{"compound": "V2Ag3LiK2O8", "space_group": "No. 81", "system": "biaxially strained by +2% in the (001) plane", "method": "PET-OMat-S+D3(BJ) (machine-learned potential)", "E_strain [meV/atom]": 2.121, "⟨σ∥⟩ (tension positive) [GPa]": 1.255}
{"compound": "W3TaS3Se5", "space_group": "No. 156", "method": "HSE06+D3(BJ)", "remark": "doubtful: it includes the strain energy of another functional's geometry", "formation energy from the elements [eV atom⁻¹]": -0.8}
{"compound": "PdNb2O6 (palladium niobium oxide)", "space_group": "No. 12", "method": "r²SCAN", "remark": "doubtful", "electron effective mass [m₀]": 1.68}
{"compound": "YScIn2N4 (yttrium scandium indium nitride)", "space_group": "No. 160", "system": "biaxially strained by +3% in the (0001) plane", "method": "GGA-PBEsol", "hole eff. mass (directional harmonic avg.) [m₀]": 0.633, "E_strain [meV/atom]": 26.38, "⟨σ∥⟩ (tension positive) [GPa]": 10.74}
{"compound": "NbS3", "space_group": "Cmcm", "method": "r²SCAN", "electronic DOS in a window of about ±0.2 eV centered on the Fermi energy [states/eV per atom]": 0.247}
{"compound": "SrSn2Se3", "space_group": "Immm", "method": "PET-OMAD-S (machine-learned potential)", "formation energy from the elements [eV atom⁻¹]": -1.0}
{"compound": "beta-Ge3N4", "system": "+1.2% [1-100]/[11-20] shear strain", "method": "HSE06", "calculated Eg [eV]": 3.8}
{"compound": "NaCs2SbO4", "space_group": "No. 82", "system": "pressure: 0.5 GPa", "method": "PET-OMat-S (machine-learned potential)", "average volume per atom [Å³/atom]": 22}